Simulation summary

Task: estimate the r2SCAN+rVV10 result for initially bare monoclinic HfO2(-111), after replacing 6.9 O per nm² by 2 Br each (1.31 nm² cell) (remark: a rebuilt layer, which a real surface needn't reach; from a provisional projection).
Answer: mean Br-Hf ICOHP (added Br bonded to 1 Hf) -5.28 eV and mean Br-Hf bond order ICOBI (added Br bonded to 1 Hf) 1.08

Task: estimate the DD-r2SCAN + one-dimensional multiphonon theory with HSE06 coupling result for Hᵢ in zincblende GaP (net spin 1 μB at charge 0 and 0 μB at charge -1, in a metastable form at charge 0) (remark: one charge is never the lowest (negative U); from an extrapolated curve; such values missed their lab check badly, and real capture can be far faster).
Answer: direct multiphonon capture cross-section at 300 K (hole capture at charge -1) 3.4e-15 cm²

Q: What does optB88-vdW//rev-vdW-DF2 give for O₂* splitting into 2 O* on Ru(0001) precovered with 1.3 hfac per nm² (1.59 nm² cell, hfac: hexafluoroacetylacetonate) (remark: the same calculation in rev-vdW-DF2 missed its lab check on clean surfaces' barriers; any barrier to entering the layer is left out; no saddle was found on the path)?
A: The energy of the proposed path's top relative to the gas-phase reactant is -2.27 eV.

Task: estimate the r2SCAN+rVV10 result for a wurtzite Al₀.₆₇Sc₀.₃₃N(0001) film sandwiched between two Mo(110) electrodes under short-circuit boundary conditions (8 cation planes thick, ordered alloy with zigzag chains of the rarer cation, bcc Mo strained to fit the film, abrupt single-domain model, with Pt in place of the metal of the electrode's first plane at its top interface, polarized away from the top interface, at the interface that the polarization points away from) (remark: not checked against measurements; an electrode reconstructed).
Answer: distance from the film's outermost cations to the electrode's first plane 2.64 Å, buckling of the electrode's first plane 0.31 Å, Bader charge of the nearer half of the electrode 1.06 e/nm², mean Bader charge of the film's outermost N -1.89 e and greatest height of the film's N beyond its outermost cations 0.66 Å

Task: estimate the rev-vdW-DF2 result for SiH₄ adsorbed on Si-terminated NbSi₂(101̄2) precovered with 16.9 Nb per nm² (1.53 nm² cell) (remark: the surface itself rearranges; the layer rearranges into a lower form than its reference; an adsorbed state may be short-lived; it may split as it lands; the layer is metastable).
Answer: shortest bond from adsorbate Si to surface Nb 2.54 Å, shortest bond from adsorbate H to surface Nb 2.00 Å and longest Si-H bond length within the adsorbate 1.84 Å

Task: estimate the rev-vdW-DF2//r2SCAN+rVV10 result for the reaction O(surface) + 2 HF(g) → 2 F(surface) + H2O(g) on F-substituted anatase TiO₂(001), with 10.9 O/nm² of the initially bare surface replaced by 2 F per O (1.28 nm² cell) (remark: not checked against measurements; a rebuilt layer, which a real surface needn't reach; the starting surface has a lower form).
Answer: mean reaction energy (from zero up to this coverage) -1.32 eV and mean reaction energy (from 7.0 per nm² up to this coverage) -0.67 eV

Q: What does r2SCAN meta-GGA give for the (01-11) surface of SiO2 (space group P3121) (α-quartz structure, 16.7 Å slab, with a stepped cut in a cell of 7.31 × 9.83 Å at 110°, on one of the slab's two faces, for the outermost O atom) (remark: the slab may have begun to change phase, so it may depend on the thickness; the clean faces are a reconstruction, which may need heat to form; may depend on the slab's thickness; the indices depend on the axes' setting, which may be turned 180° about c from the usual one)?
A: The Bader charge is -1.60 e, the shortest O-Si distance (the lower of its 2 distinct values) is 1.655 Å and the shortest O-Si distance (the higher of its 2 distinct values) is 1.671 Å.

Task: estimate the r2SCAN meta-GGA result for a Ga atom (bonded to 5 O; 2.36 Å from the defect) at interstitial H (charge -1; as a hydroxyl; nearest metals Ga at 2.4 Å, Ga at 2.6 Å, In at 2.6 Å, Ga at 2.7 Å and In at 3.0 Å) in amorphous oxide of In and Ga in the atomic ratio 1:2 (remark: not checked against measurements; a learned potential made the glass; metals trap two of the electrons, and in HSE06 such forms are almost never as stable as charge +1; without the cell's charged background, about 0.2 eV higher per unit of positive charge; with the core hole its sign may differ).
Answer: initial-state Ga 1s binding-energy shift (relative to its element's mean in the defect-free film) 0.42 eV and initial-state Ga 1s binding-energy shift (relative to the same atom without the defect) 0.08 eV

Q: What does harmonic transition-state theory on RPBE//rev-vdW-DF2 give for the elementary step *Si₃H₈ → *SiH₃SiH₂SiH₂ + *H on Si-terminated C54-TiSi₂(111) in the presence of 3.7 preadsorbed N(CH₃)₂ per nm² (1.36 nm² cell) (remark: an adsorbed state may be short-lived; it may split as it lands; the surface itself rearranges; the layer rearranges into a higher form than its reference, and a lower one may exist; the reactant is unbound in this method, so this means little)?
A: The log10 of the forward rate constant in s⁻¹ (200 °C) is -7.6, the log10 of the forward rate constant in s⁻¹ (300 °C) is -4.4 and the log10 of the forward rate constant in s⁻¹ (400 °C) is -2.2.

Q: What does RPBE//rev-vdW-DF2 give for the AlH(CH₃)₂* → AlH(CH₃)* + CH₃* step on a mixed Al/Ni-terminated NiAl(110) slab carrying 3.2 co-adsorbed CH₂CHCH₂ per nm² (0.94 nm² cell) (remark: the saddle has no imaginary mode on a rigid slab)?
A: The activation barrier from the adsorbed reactant is 0.48 eV, the reverse activation barrier from the separately adsorbed products is 0.48 eV, the energy of the transition state relative to the gas-phase reactant is 0.03 eV and the energy of the transition state less that on the clean surface, both relative to the gas is 0.57 eV.

Q: What does r2SCAN+rVV10 give for one NH3 molecule in borosilicate glass with four B to 15 Si (modelled as Si30B8O72) (at one cell's lowest site, centred 2.19 Å from the nearest atom of the undisturbed glass, closest contact N to B 1.67 Å) (remark: not checked against measurements; the glass is a bond-switching model)?
A: The solution energy (from the free gas, negative if bound) is -1.07 eV and the zero-point correction to the solution energy is 0.18 eV.

Q: What does r2SCAN+rVV10 give for an individual Br atom on an unsupported graphene layer without defects (at the transition state for passing through) (remark: bonds of the sheet break open)?
A: The net spin moment is 1 μB.

Task: estimate the DD-PBE0 on HSE06 geometries result for Sr_Ga in β-Ga₂O₃ (charge +1, spin 1, on the Ga site with 6 O at a mean 2.00 Å, about Cs symmetry, nucleus: O with 2 Ga at 1.89 to 2.07 Å and 1 Sr at 2.39 Å, with the most spin, mean of 2 alike) (remark: a lower, rearranged state exists).
Answer: isotropic ¹⁷O hyperfine coupling a -45.4 MHz, axial ¹⁷O hyperfine coupling b (A∥ = a + 2b) -49.0 MHz, quadrupole coupling eQVzz/h of ¹⁷O -10.1 MHz and net spin on the atom (in its Voronoi cell) 0.637 electrons

Q: What does BEEF-vdW on rescaled rev-vdW-DF2 geometries give for inward migration of atomic fluorine at the (110) surface of tungsten (the most weakly bound atom of an adsorbed layer of 10.5 F atoms/nm² (6 per cell), with the others left on the surface, from its most stable site up to 2.15 Å deep to that 2.15 to 4.3 Å deep) (remark: not checked against measurements; the saddle leads to a state with another adatom moved; not the effective barrier, as the route passes a lower minimum that would trap the atom)?
A: The energy of the saddle point relative to the starting site (without zero-point energy) is 1.83 eV.

Task: estimate the r2SCAN meta-GGA result for bcc Mo Σ5 (210)[001] symmetrical tilt grain boundary with Na impurity (most stable site, one solute atom per 0.89 nm²).
Answer: shortest Na-Mo distance from the solute 2.88 Å, Bader charge of the Na solute 0.73 e and Voronoi volume of the Na solute 19.5 Å³

Q: What does rev-vdW-DF2//r2SCAN+rVV10 give for the reaction O(g) → O(surface) on H-terminated Ge(100)-(2×1) (one H on each dimer atom) after adsorption of 0.8 O per nm² (1.28 nm² cell) (remark: r2SCAN+rVV10 missed its lab check on metals)?
A: The mean reaction energy (from zero up to this coverage) is -5.52 eV.